First-principles data

GGA-PBEsol predicts that a neutral In monovacancy (VIn) (site 2 of 2) in InGa2N3 (P3m1, no. 156) (supercell of 36 atoms) has a mean outward shift of the defect site's first shell of neighbours of 0.048 Å and a largest shift of a host atom of 0.193 Å. GGA-PBE predicts that a neutral Re monovacancy (VRe) (site 2 of 2) in ZrRe2 (P63/mmc, no. 194) (supercell of 36 atoms) has a mean outward shift of the defect site's first shell of neighbours of -0.074 Å and a largest shift of a host atom of 0.074 Å.